First-principles data

When GaCuSi2O6 (R3) (at 20 GPa) is calculated with TASK (remark: doubtful), the hole effective mass (harmonic mean over directions) is 4.549 m0.
We ran PBEsol on Ba3Nb2O8 (R-3m) (on the lattice of Sr3Nb2O8) and found that its hole effective mass (harmonic mean over directions) is 1.249 m0.
When Cd4ZnSe5 (I-4) is calculated with WC, the hole effective mass (harmonic mean over directions) is 0.142 m0.
When Ag3AsSe3 (R3c) ((0001)-plane biaxial strain: +0.75%) is calculated with mBJ, the hole effective mass (harmonic mean over directions) is 0.467 m0.
We ran LDA on GeH2Cl2 (C2/m) (remark: doubtful: it relaxed to a cell whose proportions differ from the given one's by over 8%) and found that its hole effective mass (harmonic mean over directions) is 2.088 m0.
We ran optPBE-vdW on GeP2O6F2 (P-3) (remark: doubtful) and found that its hole effective mass (harmonic mean over directions) is 3.113 m0.
When BiInSSe2 (P3m1) is calculated with MN15-L, the hole effective mass (harmonic mean over directions) is 0.603 m0.
When CdTe (P42/mnm) (+1.12% shear strain between [001] and [110]) is calculated with BLYP, the hole effective mass (harmonic mean over directions) is 0.202 m0. In experiments on unstrained CdTe (F-43m), the hole mass is 0.72 m_e.
When Ta2ZnO6 (C2) ((001)-plane biaxial strain: +2.4%) is calculated with PBEsol, the hole effective mass (harmonic mean over directions) is 1.905 m0, the total energy per atom referenced to zero strain is 11.00 meV atom⁻¹ and the half-trace of the in-plane stress tensor (compression negative) is 6.152 GPa.
We ran PBEsol on BiO2 (C2/c) ((001)-plane biaxial strain: +3%) (remark: doubtful) and found that its hole effective mass (harmonic mean over directions) is 1.793 m0.
When ZrPb2O2Se2 (I4/mmm) (+1% [110] uniaxial strain) is calculated with SOGGA, the hole effective mass (harmonic mean over directions) is 0.260 m0, the total energy per atom referenced to zero strain is 1.210 meV atom⁻¹ and the axial stress under uniaxial loading (tensile positive) is 2.073 GPa.
We ran PBEsol on AlGaSb2 (Pmm2) and found that its hole effective mass (harmonic mean over directions) is 0.096 m0 and its E − E(P-4m2 order, 22% unlike pairs) is 1.285 meV atom⁻¹.
When delafossite CuScO2 (R-3m) ((0001)-plane biaxial strain: +4.5%) is calculated with AM05 (remark: doubtful), the hole effective mass (harmonic mean over directions) is 1.015 m0.
When Sn4H8N2S2 (C2/c) is calculated with rVV10, the hole effective mass (harmonic mean over directions) is 2.123 m0, the Hill shear modulus is 6.39 GPa, the E_Hill is 16.39 GPa and the Poisson's ratio (Voigt–Reuss–Hill average) is 0.282.
When CsBr (Pm-3m) (on the lattice of TlBr) is calculated with WC, the hole effective mass (harmonic mean over directions) is 0.813 m0.
We ran PBEsol on CdUBa2O6 (Fm-3m) (remark: doubtful) and found that its hole effective mass (harmonic mean over directions) is 1.139 m0.